DFT results

| crystal | symmetry | case | functional | average displacement of first-nearest-neighbor atoms away from the defect site [Å] | largest host-atom relaxation distance [Å] |
|---|---|---|---|---|---|
| rhombohedral MnO | R-3m | neutral vacant O site (Vac_O), supercell size: 28 atoms | r2SCAN meta-GGA | -0.064 | 0.064 |
| orthorhombic Zn2CdS2Se | Imm2 | neutral antisite Zn on the Cd sublattice (Zn_Cd), supercell size: 30 atoms | DFT (PBEsol) | -0.153 | 0.156 |
| trigonal Ga3InSe2S2 | P3m1 | neutral vacant Se site (Vac_Se) (next to 3 In), supercell size: 32 atoms | PBE+D3(BJ) | -0.262 | 0.273 |
| monoclinic InSc3YN5 | Cm | neutral vacant Sc site (Vac_Sc) (site 3 of 3), supercell size: 30 atoms | DFT (PBEsol) | 0.177 | 0.223 |
| monoclinic NbTaLu2O8 | P2 | neutral antisite Nb on the Lu sublattice (Nb_Lu) (site 2 of 2), supercell size: 24 atoms | DFT (PBEsol) | -0.066 | 0.118 |
| cubic Cu3Ag2Se4 | P-43m | neutral antisite Cu on the Ag sublattice (Cu_Ag) (site 2 of 2), supercell size: 36 atoms | DFT (PBEsol) | -0.156 | 0.156 |
| rhombohedral BAlSb2 | R3m | neutral vacant Al site (Vac_Al), supercell size: 28 atoms | DFT (PBE) | -0.326 | 0.419 |
| trigonal Al2Ga3InN6 | P3m1 | neutral vacant Al site (Vac_Al) (site 1 of 2), supercell size: 36 atoms | DFT (PBE) | 0.326 | 0.356 |
| rhombohedral Ge7Si5 | R3 | neutral vacant Si site (Vac_Si) (site 3 of 5), supercell size: 24 atoms | r2SCAN meta-GGA | -0.247 | 0.281 |
| tetragonal PbGeSi14 | P-42m | neutral vacant Si site (Vac_Si) (site 3 of 5), supercell size: 32 atoms | DFT (PBEsol) | -0.329 | 0.562 |
| orthorhombic ZnBe3O4 | Amm2 | neutral antisite Be on the Zn sublattice (Be_Zn), supercell size: 32 atoms | DFT (PBE) | -0.234 | 0.248 |
| rhombohedral Al5P4As | R3m | neutral vacant Al site (Vac_Al) (site 2 of 5), supercell size: 70 atoms | DFT (PBE) | -0.205 | 0.303 |
| wurtzite CdTe | P63mc | neutral Cd vacancy, 36-atom cell | DFT (PBEsol) | -0.277 | 0.304 |
| trigonal AlGa2ScN4 | P3m1 | neutral vacant Ga site (Vac_Ga) (site 1 of 2), supercell size: 32 atoms | DFT (PBE) | 0.229 | 0.256 |
| rhombohedral NbTiC2 | R-3m | neutral vacant C site (Vac_C), supercell size: 28 atoms | DFT (PBEsol) | 0.089 | 0.102 |
| KCrS2 | R-3m | neutral S vacancy, 28-atom cell | DFT (PBE) | 0.157 | 0.157 |